When MgZnO2 in space group Pmc2₁ doped to 2.6×10²¹ cm⁻³ with Hf on the Zn sublattice (12.5% of sites) (non-SOC calculation, ordered alloy host at its undoped r2SCAN lattice constants, periodic neutral impurity array) is calculated with TASK on r²SCAN geometries (remark: not checked against measurements; the host is distorted throughout the cell), the E_V(doped) − E_V(undoped) with the host cores aligned is -0.201 eV, the unfolded spectral weight of the valence band maximum is 62 % and the Hf contribution to the valence band maximum is 0.4 %.

When a pristine Si-O bond near the interface of a HfO2/SiO2 stack on the Si(110) substrate (1.0 Å into the amorphous SiO2 from interface 1, the upper (110) face of Si against SiO2, total charge 0, reaction: among the atoms of Si-O + H2O, a step that breaks O-H and forms O-H, O-Hf and Si-O) is calculated with r²SCAN+rVV10 + transition-state theory with a kT/h prefactor (remark: one path at one site in one model; a more direct path may be much lower; may include a change elsewhere in the stack; not checked against measurements), the common logarithm of the forward rate coefficient in s⁻¹, with zero-point correction, at 125 °C is 5.7, the common logarithm of the forward rate coefficient in s⁻¹, with zero-point correction, at 400 °C is 8.8, the base-10 logarithm of the reverse rate constant (s⁻¹) including zero-point energy at 125 °C is 10.0 and the base-10 logarithm of the reverse rate constant (s⁻¹) including zero-point energy at 400 °C is 11.4.

When a MoSSe/MoSSe bilayer whose lower layer has its S side up and upper layer its S side down (Se-Mo-S then S-Mo-Se from the bottom), sliding from AbA BcB to AbA CaC (biaxially strained by +2%, stacking written from the bottom layer up, anion sites capitalized) is calculated with DFT-LDA (remark: not checked against measurements; the LDA lacks long-range dispersion), the interlayer adhesion energy is 13.78 meV Å⁻².

When Ti_Ir in IrO2 (P42/mnm) (chemical potentials bounded by the elemental phases or spontaneous vacancy formation, competing compounds not considered) is calculated with PBEsol on r²SCAN geometries (remark: not checked against measurements), the dissolution energy of Ti from bulk Ti (Ir-rich) is -6.31 eV and the dissolution energy of Ti from bulk Ti (O-rich) is -8.96 eV.

We ran GGA-PBEsol on CuAl2 (I4/mcm) (C16 structure, in tension along [110], other stresses relaxed) (remark: past the first instability in r2SCAN) and found that its true stress in tension at 5% strain is 6.69 GPa, its true stress in tension at 7.5% strain is 9.49 GPa, its true stress in tension at 10% strain is 12.0 GPa, its true stress in tension at 12.5% strain is 13.4 GPa, its true stress in tension at 15% strain is 13.5 GPa and its true stress in tension at 17.5% strain is 13.2 GPa.

When the gas-phase proton-transfer reaction CrO2Cl2 + CH3OH → CrO2(CH3O)Cl + HCl is calculated with transition-state theory with Eckart tunneling on CCSD(T)//ωB97X-D3(BJ) (remark: the same calculation in ωB97M-V missed its lab check on rates; its basis overbinds saddles with such heavy atoms, so the barrier is probably too low), the log10(k_∞/cm³ molecule⁻¹ s⁻¹) at 100 °C is -21.9, the log10(k_∞/cm³ molecule⁻¹ s⁻¹) at 200 °C is -20.3, the log10(k_∞/cm³ molecule⁻¹ s⁻¹) at 300 °C is -19.2 and the log10(k_∞/cm³ molecule⁻¹ s⁻¹) at 400 °C is -18.4.

We ran ωB97M-V//ωB97X-D3(BJ) on the gas-phase protolysis Rh(C2H4)2(acac) + PH3 → Rh(C2H4)2(PH2) + Hacac (Hacac: acetylacetone (enol), acac: acetylacetonate) (remark: this method missed its lab check on transition metals' reaction enthalpies) and found that its ΔH_r(T = 298 K) is 86.4 kJ mol⁻¹, its reaction Gibbs free energy (T = 100 °C, p = 1 bar) is 68.2 kJ mol⁻¹, its reaction Gibbs free energy (T = 200 °C, p = 1 bar) is 62.6 kJ mol⁻¹, its reaction Gibbs free energy (T = 300 °C, p = 1 bar) is 56.9 kJ mol⁻¹ and its reaction Gibbs free energy (T = 400 °C, p = 1 bar) is 51.2 kJ mol⁻¹.

When Hf_Sn-v_Sn in rutile SnO2 (P42/mnm) (lowest-energy structure on the migration pathway) is calculated with r²SCAN (remark: depends on the cell's size; not checked against measurements), the relaxation volume ΔV_rel of the -4 charge state, Fermi energy at the valence band edge is 13.7 Å³ and the relaxation volume ΔV_rel of the -4 charge state, Fermi energy at the conduction band edge is -20.6 Å³.

When Rh_Hf in HfZrO4 (Pc) (polar orthorhombic phase, Hf and Zr in alternate (001) planes, charge +1, spin 1, about C1 symmetry, nucleus: Rh with 6 O at 1.80 to 2.07 Å, part of the defect and with the most spin) is calculated with r²SCAN on HSE06 geometries (remark: transition-metal guests' couplings missed their lab check; the orbital term is left out, and may be large), the ¹⁰³Rh isotropic hyperfine parameter a is 34.7 MHz and the anisotropic ¹⁰³Rh hyperfine constant b (A∥ = a + 2b) is -9.38 MHz.

When Pt_Zr in monoclinic ZrO2 (charge -1, spin 1/2, about C1 symmetry, nucleus: Pt with 6 O at 1.98 to 2.29 Å, part of the defect and with the most spin) is calculated with r²SCAN on HSE06 geometries (remark: transition-metal guests' couplings missed their lab check; this charge is never the stable one; much of the isotropic part may be the PAW potential's error; the orbital term is left out, and may be large; in a test radical the isotropic part was over 25% off the all-electron value), the isotropic ¹⁹⁵Pt hyperfine coupling constant A_iso is 650 MHz.

We ran r²SCAN+rVV10//rev-vdW-DF2 on the reaction Ru(Me-amd)2(CO)2* → Ru(Me-amd)2(CO)* + CO* on Al-terminated RuAl(100) precovered with 4.3 C2H5 per nm² (1.61 nm² cell, Me-amd: N,N'-dimethylacetamidinate) (remark: the same calculation in rev-vdW-DF2 missed its lab check on clean surfaces' barriers; it binds differently on the clean surface) and found that its change in transition-state energy from the clean surface, with both energies relative to the gas is 1.94 eV.

We ran ωB97X-D3(BJ) on the gas-phase protolysis WH2Cp2 + HBr → WHCp2Br + H2 and found that its entropy change of the reaction at 298 K and 1 bar is -24.7 J/(mol K) and its ZPE contribution to the enthalpy of reaction is -5.7 kJ mol⁻¹.

When the reaction N(surface) + 3 HF(g) → 3 F(surface) + NH3(g) on rearranged form of amorphous Si3N4 with F and NH, after replacing 3.4 N per nm² by 3 F each (1.16 nm² cell) is calculated with HSE06//r²SCAN+rVV10 (remark: not checked against measurements; a rebuilt layer, which a real surface needn't reach; its edge-sharing tetrahedra may be unusually reactive; one patch of a glass that a learned potential made), the average ΔE of reaction over the coverage range from 2.6 per nm² to the present coverage is -2.78 eV.

When W_Hf-Zr_Hf in monoclinic HfO2 (charge 0, spin 1, about C1 symmetry, nucleus: Hf with 7 O at 2.05 to 2.24 Å, 3.42 Å from the atom with the most spin) is calculated with PBEsol on HSE06 geometries (remark: hardly checked against measurements for such a metal; the isotropic part lacks core polarization), the ¹⁷⁷Hf Fermi contact hyperfine interaction is 6.74 MHz and the dipolar ¹⁷⁷Hf hyperfine coupling constant T (A∥ = a_iso + 2T) is 0.19 MHz.

When interstitial Pd in cubic La2O3 (Ia-3) is calculated with DD-RSH-CAM (remark: a lower state may be missing; this method missed its lab check on levels), the zero-phonon line (ZPL) for hole capture at q = 0 is 3.23 eV, the relaxation energy E_rel (hole capture, initial charge 0) is 1.49 eV, the free-to-bound emission peak (radiative hole capture, initial q = 0) is 1.74 eV and the emission FWHM at 300 K for hole capture in charge state 0 is 0.71 eV.

We ran r²SCAN on HSE06 geometries on Al_Si-Hf_Si in α-quartz SiO2 (charge 0, spin 1/2, about C1 symmetry, nucleus: Si with 4 O at 1.60 to 1.62 Å, 3.48 Å from the atom with the most spin) (remark: HSE06, which gave the structure, may spread the hole too far; the isotropic part lacks core polarization) and found that its isotropic hyperfine constant a(²⁹Si) is 16.1 MHz and its anisotropic ²⁹Si hyperfine constant b (A∥ = a + 2b) is -0.75 MHz.

When Sc/V co-doped tetragonal HfO2 (P42/nmc) with 6.25% Sc and 6.25% V on the cation sites (stress-free, Hf28Sc2V2O64 SQS supercell, one configuration) is calculated with r²SCAN+rVV10 (remark: the tetragonal cell is distorted, and is tetragonal only on average), the density is 9.772 g/cm^3.

We ran r²SCAN on an In atom (bonded to 5 O and 1 H; to 5 O without the defect; 2.18 Å from the defect) at an O vacancy with one H 2.5 Å away (charge -1; as H on metal; the missing O was bonded to 3 In; the metals nearest to the vacant site are In at 1.7 Å, In at 2.0 Å, In at 2.5 Å, In at 3.3 Å and In at 4.0 Å) in non-crystalline In2O3 (remark: not checked against measurements; a learned potential made the glass; it may ionize in a larger cell; metals trap two of the electrons, and in HSE06 such forms are almost never as stable as charge +1; without the cell's charged background, about 0.2 eV higher per unit of positive charge; with the core hole its sign may differ) and found that its In 1s XPS binding energy shift (initial-state approximation) referenced to the mean of all In sites in the defect-free film is -0.06 eV and its ΔE_B(In 1s, initial state) with respect to the same site in the defect-free cell is 0.10 eV.

We ran r²SCAN on Fe-doped wurtzite GaN with Fe on 8.33% of cation sites (zero stress, single Ga44Fe4N48 SQS, homogeneous polarization switching via the nonpolar h-BN-like phase) (remark: not checked against measurements; an electronic state is unsure) and found that its barrier height for polarization switching is 455.6 meV per formula unit and its energy of the switched state relative to the initial state, with the dopant sites unchanged is 0.0 meV per formula unit.

We ran LAK on r²SCAN geometries on a Zn atom (bonded to 4 O; 3.41 Å from the defect) at an O vacancy (charge +2; the missing O was bonded to 2 In and 2 Zn; nearest metals In at 2.2 Å, Zn at 2.2 Å, In at 2.3 Å, Zn at 2.8 Å and Zn at 3.4 Å) in a-In-Zn-O (cation ratio In:Zn = 1:2) (remark: such values missed their lab check; a learned potential made the glass) and found that its ⁶⁷Zn quadrupolar coupling constant C_Q is 12.1 MHz.

When the vapor-phase ligand metathesis of MoH2Cl2 with BH3 giving MoH3Cl and BH2Cl is calculated with transition-state theory with Eckart tunneling on ωB97M-V//ωB97X-D3(BJ) (remark: not checked against measurements; in ωB97M-V at 300 °C it's limited by the products' separation, so only an upper bound; overstated, as the saddle lies below the reactants; the pair may be trapped as a complex), the log10 of the reaction efficiency k/k_coll at 100 °C in the high-pressure limit is -6.9, the log10 of the reaction efficiency k/k_coll at 200 °C in the high-pressure limit is -5.4, the log10 of the reaction efficiency k/k_coll at 300 °C in the high-pressure limit is -4.4 and the log10 of the reaction efficiency k/k_coll at 400 °C in the high-pressure limit is -3.8.

When chlorine trapped by the silicon vacancy in Mo3Si (Pm-3n) (Cl neighboring 12 Mo, incl. Si vacancy formation, μ_Cl from HCl with H2 as product, μ_Si from pure Si) is calculated with RPBE on rescaled r²SCAN geometries (remark: not checked against measurements), the E_sol (no ZPE) is 6.11 eV and the solution energy E_sol with r²SCAN ZPE is 6.10 eV.

When missing O atom near the interface of amorphous Y2O3 with amorphous SiO2 (1.3 Å from interface 1 in a-SiO2, coordinated by 2 Si and 1 Y) is calculated with HSE (remark: one site in one model; shallow levels aren't counted; includes a wider rearrangement of the stack), the stable charge state q at E_F = E_V (amorphous Y2O3) is 2 e and the q at E_F = E_CBM of amorphous Y2O3 is 0.00 e.

When an O atom (in C4H10GaO3; bonded to H and O; donating an H bond to O) of the adsorbed product of the step O-GaEt2* + O3 → O-GaEt(CH2CH2-OOOH)* (earlier: GaEt3 binds at O-H and loses Et as C2H6) on OH-covered β-Ga2O3(010) (terminal hydroxyl density 5.8 nm⁻², bridging hydroxyl density 5.8 nm⁻²) (coverage 0.73 × 10¹⁴ cm⁻²) is calculated with r²SCAN ΔSCF on r²SCAN+rVV10 geometries (remark: not checked against measurements; the product may have lower forms; less sure, as electrons probably drifted into a level that the hole pulls down), the O 1s BE shift (reference: O attached to O in O3 vapor) is -3.36 eV and the screening contribution to the O 1s binding energy shift vs. O bonded to O in gaseous O3 is -1.77 eV.

When an O atom (neighbours Ga at 1.84 Å (which has 4 O), Zn at 1.98 Å (4 O), Zn at 2.01 Å (3 O); 2.67 Å from the defect) at an O vacancy holding two H (charge 0; as two H on metals; the missing O was bonded to 1 Ga and 2 Zn; nearest metals Ga at 1.8 Å, Zn at 2.0 Å, Zn at 2.1 Å, Zn at 2.8 Å and Zn at 3.7 Å) in amorphous Ga-Zn oxide (Ga:Zn = 1:1) is calculated with HSE06 on r²SCAN geometries (remark: such values missed their lab check; a learned potential made the glass), the ¹⁷O quadrupole coupling constant (C_Q) is 5.57 MHz and the asymmetry η_Q of the quadrupole coupling tensor is 0.47.

When Rh on Al's site in YAG (Y3Al5O12) (Ia-3d) (on the 16a site with 6 O neighbours at a mean 1.92 Å) is calculated with DD-RSH-CAM, the E_ZPL (electron capture, initial charge +1) is 5.38 eV, the lattice reorganization energy λ (e⁻ capture, initial q = +1) is 0.98 eV, the average vibrational quantum for electron capture by a centre of charge +1 is 87 meV, the Huang–Rhys factor (lower bound) for electron capture in the +1 charge state is 11.2, the classical electron capture barrier for charge state +1 is 4.93 eV and the luminescence band maximum for radiative capture of an electron by the defect with charge +1 is 4.40 eV.

When the pre-reaction complex of the gas-phase protolysis Mo(NH2)3Cl2 + NH3 → Mo(NH2)4Cl + HCl (calculated as a doublet) is calculated with ωB97X-D3(BJ), the r(H–Cl) for the bond made in the reaction is 2.68 Å and the H–Cl Mayer BO (bond made in the reaction) is 0.00.

We ran RPBE//rev-vdW-DF2 on SiHCl3* → SiHCl2* + Cl* on Si-precovered Co/Si-terminated CoSi(100) (13.7 Si/nm²) (A = 1.17 nm²) (remark: the saddle is mainly another motion than the bond's breaking; the reactant is unbound in this method, so this means little) and found that its energy barrier for the surface reaction from the adsorbed initial state is 0.93 eV.

When the band of the antisymmetric Si-C stretch of CH3 bonded to Si (mixed with the Al-O stretch of OH bonded to two Al; rock of CH3 bonded to Si; 2 modes per cell) at the reacting site before the step O-SiMe3* + ZnEt2 → O-ZnEt* + SiMe3Et (earlier: SiMe3(NMe2) binds at O-H and loses NMe2 as HNMe2) on OH-terminated α-Al2O3(0001) with 15.3 bridging OH nm⁻² (simulation cell of 1.4 nm²) is calculated with r²SCAN+rVV10 (remark: not checked against measurements), the surface-normal component of the infrared intensity per cell is 11 km/mol.

We ran LAK on r²SCAN geometries on an In atom (bonded to 6 O; 3.71 Å from the defect) at an O vacancy (charge +2; the missing O was bonded to 2 In and 2 Zn; nearest metals Zn at 2.1 Å, In at 2.3 Å, Zn at 2.5 Å, In at 3.0 Å and In at 3.6 Å) in a-In-Zn-O (cation ratio In:Zn = 1:1) (remark: such values missed their lab check, which had only other elements; a learned potential made the glass; includes a lasting rearrangement of the glass) and found that its ¹¹⁵In NQCC (C_Q) is 154 MHz.

We ran PBEsol ΔSCF on r²SCAN+rVV10 geometries on a C atom (in C2H7Si; bonded to 3 H and Si; one of 2 alike) of reacted SiHMe3 (split into C2H7Si (on N) and CH3 (on Ga)) on clean GaN(10-10) slab (coverage 1.01 × 10¹⁴ cm⁻²) (remark: not checked against measurements; other products may be lower) and found that its core-level C 1s binding-energy shift (relative to C bonded to 3 H and Si in gaseous SiHMe3) is -0.66 eV.

When Cr_Ge in zinc-blende GeSi (ordered model, q = -1, spin moment 3 μ_B, without phonon-carrier scattering) is calculated with HSE06 (partly with r²SCAN force constants) + T-matrix and Boltzmann transport (remark: the same calculation in r2SCAN missed its lab check on dopants that give free carriers; leaves out scattering by the defect's spin or reorientation; rough, as its electronic state depends on the k-points; the real, disordered material conducts heat much less well; rough, as an atom is too loosely held to be harmonic), the critical defect concentration for a 10% drop in κ_L at 300 K is 7.4e+17 cm^-3 and the critical defect concentration for a 50% drop in κ_L at 300 K is 1.4e+19 cm^-3.